{"compound": "interstitial H near the a-HfO2/a-In2O3 interface", "system": "3.4 Å into the amorphous HfO2 from interface 1, bonded to 1 O at charge +1, bonded to 2 Hf at charge -1", "method": "TASK", "remark": "one site in one model; one charge is only metastable; its depth differs with its charge; the same calculation in HSE06 missed its lab check", "ε(+1/0) − E_VBM, a-In2O3 [eV]": 5.35}